Calculated properties

formula; space group; system; method; remark; result
Na2Te2O5; C2/c; (100) surface, ending in O over NaO; r2SCAN meta-GGA; -; "occupied surface-state energy relative to the VBM 0.28 eV; average surface stress (f_xx + f_yy)/2 (positive in tension) 0.7 N/m"
CaScO5As; No. 15; (11-2)-oriented surface, top layer O, then O and O; r2SCAN meta-GGA; -; "occupied surface-state energy relative to the VBM 0.92 eV; average surface stress (f_xx + f_yy)/2 (positive in tension) 0.3 N/m"
Cs2CoF6; Fm-3m; (331) surface, ending in 2 F over Cs; r²SCAN+U; -; "occupied surface-state energy relative to the VBM 0.34 eV; average surface stress (f_xx + f_yy)/2 (positive in tension) 0.1 N/m"
CrFeY2O6; No. 14; (010)-oriented surface, top layer 2 O, then Y; r²SCAN+U; -; "occupied surface-state energy relative to the VBM 0.28 eV; average surface stress (f_xx + f_yy)/2 (positive in tension) 0.7 N/m"
C10H18O4Sn2; No. 2; (100)-oriented surface, top layer H (out of H3C2O2), then H2C (out of H3C), H, C, Sn, 2 H, H (out of H3C), H4O, C, H3C, H2C2O2 (out of H3C2O2) and C; r²SCAN+rVV10; -; "occupied surface-state energy relative to the VBM 0.43 eV; surface LUMO depth below the bulk conduction band minimum 0.37 eV; average surface stress (f_xx + f_yy)/2 (positive in tension) 0.0 N/m"
WCs2O4; No. 62; (001)-oriented surface, top layer O, then CsWO; r2SCAN meta-GGA; -; "occupied surface-state energy relative to the VBM 0.62 eV; surface LUMO depth below the bulk conduction band minimum 0.28 eV; average surface stress (f_xx + f_yy)/2 (positive in tension) -0.1 N/m"
SrLiP3O9; No. 2; (001)-oriented surface, top layer O, then O and Sr; r2SCAN meta-GGA; -; "occupied surface-state energy relative to the VBM 0.81 eV; average surface stress (f_xx + f_yy)/2 (positive in tension) 0.5 N/m"
CaSiP2O8; No. 12; (11-2)-oriented surface, top layer O, then O; r2SCAN meta-GGA; -; "occupied surface-state energy relative to the VBM 0.34 eV; surface LUMO depth below the bulk conduction band minimum 0.44 eV; average surface stress (f_xx + f_yy)/2 (positive in tension) 1.9 N/m"
C18H12Dy2O14; No. 2; (110)-oriented surface, top layer H (out of HO), then O (out of HO), a half-occupied layer of H, H (out of HO), O (out of HO) and 2 C; r²SCAN+rVV10; 4f levels left out; "occupied surface-state energy relative to the VBM 0.83 eV; average surface stress (f_xx + f_yy)/2 (positive in tension) 0.3 N/m"
TaInZn2N4; No. 31; (010)-oriented surface, top layer Zn2N2, then InTaN; r2SCAN meta-GGA; -; "occupied surface-state energy relative to the VBM 0.14 eV; average surface stress (f_xx + f_yy)/2 (positive in tension) -1.0 N/m"
TiSn3O8; Immm; (010) surface, ending in 2 O over TiSn3O4; r2SCAN meta-GGA; -; "occupied surface-state energy relative to the VBM 0.48 eV; surface LUMO depth below the bulk conduction band minimum 0.70 eV; average surface stress (f_xx + f_yy)/2 (positive in tension) 0.7 N/m"
Zn4Cu2Sr9O14; No. 12; (20-1)-oriented surface, top layer O, then O and Sr; r2SCAN meta-GGA; -; "occupied surface-state energy relative to the VBM 1.09 eV; surface LUMO depth below the bulk conduction band minimum 0.54 eV; average surface stress (f_xx + f_yy)/2 (positive in tension) -1.2 N/m"
Nb2Mg2O7; No. 12; (021)-oriented surface, top layer O, then O; r2SCAN meta-GGA; -; "occupied surface-state energy relative to the VBM 0.54 eV; average surface stress (f_xx + f_yy)/2 (positive in tension) -0.4 N/m"
purpurite (MnPO4); -; (010)-oriented surface, top layer O, then MnPO2; r²SCAN+U; -; "occupied surface-state energy relative to the VBM 0.18 eV; average surface stress (f_xx + f_yy)/2 (positive in tension) 0.2 N/m"
In2SeS2; No. 109; (100)-oriented surface, top layer a half-occupied layer of S, then In; r²SCAN+rVV10; -; "occupied surface-state energy relative to the VBM 0.33 eV; average surface stress (f_xx + f_yy)/2 (positive in tension) -0.1 N/m"
SrSnP2O8; No. 15; (20-1)-oriented surface, top layer a half-occupied layer of Sr, then O; r2SCAN meta-GGA; -; "occupied surface-state energy relative to the VBM 0.40 eV; surface LUMO depth below the bulk conduction band minimum 0.98 eV; average surface stress (f_xx + f_yy)/2 (positive in tension) 0.9 N/m"